Computed values

Crystal & Case & Method & Remark & Passivation reaction energy (negative if exothermic) exchanging atoms with N2 molecules and Ge (Fermi level at mid-gap of Si0.25Ge0.75) [eV] \\
\hline
Ge dangling bond (backed by two Si and one Ge) with N in place of the Ge near the interface of SiO2 on relaxed Si0.25Ge0.75(001) & within Si$_{0.25}$Ge$_{0.75}$, 1.4 Å from interface no. 1 & HSE06 & one site in one model; not checked against measurements & -0.47 \\